Calculated properties

| formula | case | theory | remark | result |
|---|---|---|---|---|
| clean Cu(111) surface | (cyclopentadienyl)tris(dimethylamido)hafnium adsorbed, cell footprint 0.88 nm², gas pressure set to 10 Pa | transition-state theory on rev-vdW-DF2//r²SCAN+rVV10 | this method missed its lab check on desorption; crowded by its periodic images | log10 of the equilibrium fractional coverage by the intact molecule at 250 °C, ignoring reactions -10.3 |
| amorphous SiO2 with 4.1 OH per nm², carrying the product of Ru(chd)(CO)3 → Ru(chd)(CO)2* + CO | H2 adsorbed, cell footprint 1.45 nm², gas pressure set to 10 Pa | transition-state theory on HSE06-D3(BJ)//r²SCAN+rVV10 | not checked against measurements; one patch of a glass that a learned potential made; the precursor's own reaction is doubtful; the slab has a lower form | log10 of the equilibrium fractional coverage by the intact molecule at 250 °C, ignoring reactions -7.4 |
| OH-terminated amorphous Ta$_{2}$O$_{5}$ (4.7 OH nm⁻²) | MoCl5 adsorbed on a full inhibitor layer of ethanol (bound by EtOH + OH* → C2H5O* + H2O; 4.7 per nm²), less one molecule per cell,, cell footprint 1.27 nm², gas pressure set to 10 Pa | transition-state theory on r²SCAN+rVV10 | not checked against measurements; it binds more strongly between the inhibitors; one patch of a glass that a learned potential made; rates may be too high at low temperature; the slab has a lower form; with estimated vibrations | log10 of the equilibrium fractional coverage by the intact molecule at 400 °C, ignoring reactions -5.2 |
| OH-terminated amorphous Al$_{2}$O$_{3}$ (7.2 OH nm⁻²) | MoO2Cl2 adsorbed on a full inhibitor layer of butyltrihydroxysilane (bound by Si(nBu)(OH)3 + OH* → SiC4H11O3* + H2O; 3.6 per nm²), less one molecule per cell,, cell footprint 1.11 nm², gas pressure set to 10 Pa | transition-state theory on rev-vdW-DF2//r²SCAN+rVV10 | not checked against measurements; one patch of a glass that a learned potential made; the reference layer relaxed to a lower form; the slab has a lower form; with estimated vibrations | log10 of the equilibrium fractional coverage by the intact molecule at 400 °C, ignoring reactions -8.0 |
| clean TiN(100) surface | (diethylamino)trimethylsilane adsorbed, cell footprint 1.16 nm², gas pressure set to 10 Pa | transition-state theory on r²SCAN+rVV10 | not checked against measurements | log10 of the equilibrium fractional coverage by the intact molecule at 250 °C, ignoring reactions -6.3 |
| AlN(0001) with every outermost Al atom capped, 75% by NH$_{2}$ and 25% by NH$_{3}$ | tricarbonyl(cycloheptatriene)molybdenum adsorbed, cell footprint 1.00 nm², gas pressure set to 10 Pa | transition-state theory on ωB97M-V//r²SCAN+rVV10 | not checked against measurements; the polar slab has an unscreened field | log10 of the equilibrium fractional coverage by the intact molecule at 250 °C, ignoring reactions -7.3 |
| clean W(110) surface | H2O adsorbed on a full inhibitor layer of 3-hexyne (bound by hexyne → C6H9* + ½ H2; 3.4 per nm²), cell footprint 1.48 nm², gas pressure set to 10 Pa | transition-state theory on optB88-vdW//r²SCAN+rVV10 | r2SCAN+rVV10 missed its lab check on layers' densities and losses | log10 of the equilibrium fractional coverage by the intact molecule at 250 °C, ignoring reactions -10.4 |
| clean Mo(110) surface | MoO2Cl2 adsorbed on a full inhibitor layer of N,N-dimethylaniline (bound by PhNMe2 → C8H10N* + ½ H2; 2.0 per nm²), less one molecule per cell,, cell footprint 1.54 nm², gas pressure set to 10 Pa | transition-state theory on r²SCAN+rVV10 | not checked against measurements; with estimated vibrations | log10 of the equilibrium fractional coverage by the intact molecule at 400 °C, ignoring reactions 0.0 |
| amorphous Si3N4 with 4.3 NH2 and 4.3 NH per nm² | bis(cyclopentadienyl)dimethylhafnium adsorbed on a full inhibitor layer of acetylacetone (enol) (bound by Hacac + NH2* → C5H7O2* + NH3; 3.4 per nm²), 1.16 nm² cell, gas at 10 Pa | transition-state theory on rev-vdW-DF2//r²SCAN+rVV10 | not checked against measurements; one patch of a glass that a learned potential made; the slab has a lower form; with estimated vibrations | log10 of the equilibrium fractional coverage by the intact molecule at 250 °C, ignoring reactions -8.4 |
| clean Ru(0001) surface | methoxo(methyl)bis(methylcyclopentadienyl)hafnium adsorbed on a full inhibitor layer of (dimethylamino)trimethylsilane (bound by SiMe3(NMe2) → SiC5H14N* + ½ H2; 1.9 per nm²), cell footprint 1.57 nm², gas pressure set to 10 Pa | transition-state theory on optB88-vdW//r²SCAN+rVV10 | not checked against measurements; with estimated vibrations | log10 of the equilibrium fractional coverage by the intact molecule at 250 °C, ignoring reactions -7.6 |
| Cu2O(100) with 5.6 bridging OH per nm² (a model of copper's native oxide) | MoOF4 adsorbed, 1.43 nm² cell, gas at 10 Pa | transition-state theory on optB88-vdW//r²SCAN+rVV10 | not checked against measurements; an electron probably moves on adsorption | log10 of the equilibrium fractional coverage by the intact molecule at 250 °C, ignoring reactions -0.1 |
| OH-terminated amorphous TiO$_{2}$ (4.1 OH nm⁻²) | pyridine adsorbed, cell footprint 1.46 nm², gas pressure set to 10 Pa | transition-state theory on r²SCAN+rVV10 | not checked against measurements; one patch of a glass that a learned potential made | log10 of the equilibrium fractional coverage by the intact molecule at 250 °C, ignoring reactions -0.7 |